Calculated properties

With r²SCAN, we obtain for Nb5Sn in Cmmm a width of hyperbolic range of 0.00 eV and a mean interband ε2 from 800 to 2500 nm of 51.

Calculations on Cs2Na(NH2)3 in P42/m with r2SCAN shifted to the HSE06 gap yield an onset of direct absorption at 1 per μm of 3.27 eV, a computed onset above band gap of 0.22 eV, an onset of direct absorption at 10 per μm of 5.29 eV, a direct absorption at 589 nm of 0.00 per μm and an efficiency of an ideal solar cell 0.5 μm thick by direct absorption of 2.3 %.

Calculations on the 193Ir Mössbauer spectrum of RuIr in P-6m2 with r²SCAN yield an isomer shift against Ir metal (Ir) of 0.55 mm/s.

With r²SCAN, we obtain for RuRh3Pt4 in C2/m a colour CIELAB (L*) of 92, a colour CIELAB (a*) of 0.00, a colour CIELAB (b*) of 3 and a colour CIELAB (C*) of 3.

Calculations on YMg2Ir in Pnma with r²SCAN yield a states at Fermi level with spin-orbit coupling of 0.58 per eV per atom and a cohesive energy with spin-orbit coupling of 3.98 eV/atom.

Calculations on LiAgMn2Br6 in R3 with r2SCAN+U+rVV10 yield a mean electron effective mass of 0.34 m_e.

With r²SCAN, we obtain for Cs3PdH5 in P4/mbm a computed band gap of 2.5 eV.

Calculations on Sc3Cu2Zn7 in R-3m with r²SCAN yield a mean Bader basin volume (Sc) of 12.4 Å³, a mean Bader basin volume (Cu) of 15.3 Å³ and a mean Bader basin volume (Zn) of 17.1 Å³.

With r2SCAN+U, we obtain for Ni5MnO4(BO3)2 in Pmc21 a site moments (Mn) of 3.27 μB.

With r2SCAN+rVV10, we obtain for TaBS in R-3m a states at the Fermi level of 0.15 per eV per atom.

Calculations on Ba6As2NSe in P21/c with r2SCAN+rVV10 yield a field gradient Vzz (As) of -3.40 ×10²¹ V/m², a field gradient's asymmetry (As) of 0.84, a quadrupole coupling size (As) of 25.5 MHz, a highest NQR line (As) of 14.2 MHz, a field gradient Vzz (N) of 0.89 ×10²¹ V/m² and a field gradient's asymmetry (N) of 0.55.

Calculations on Cs2HfBr4F2 in I4/mmm with r2SCAN+rVV10 yield an energy above hull of 68 meV/atom, a cohesive energy of 4.27 eV/atom, a density of 4.58 g/cm³ and a formation energy with spin-orbit coupling of -2.494 eV/atom.

With r²SCAN, we obtain for La2Pd2Sb in P4/mbm a resistivity times mean free path along worst axis of 34.4 ×10⁻¹⁶ Ω m².

Calculations on Hf2Fe2Al in Immm with r²SCAN yield a field gradient Vzz (Al) of 3.75 ×10²¹ V/m², a field gradient's asymmetry (Al) of 0.40, a quadrupole coupling size (Al) of 13.3 MHz and a highest NQR line (Al) of 3.87 MHz.

Calculations on CaIn5 in Immm with r²SCAN yield an elastic constant (C11) of 55.8 GPa, an elastic constant (C12) of 27.0 GPa, an elastic constant (C13) of 49.7 GPa, an elastic constant (C22) of 66.0 GPa, an elastic constant (C23) of 30.2 GPa and an elastic constant (C33) of 54.3 GPa.

With r²SCAN, we obtain for Ca4Zn3Si in Pmm2 a nearest neighbours (Zn–Si) of 2.52 Å, a nearest neighbours (Zn–Zn) of 2.52 Å, a nearest neighbours (Ca–Zn) of 3.08 Å and a nearest neighbours (Ca–Si) of 3.13 Å.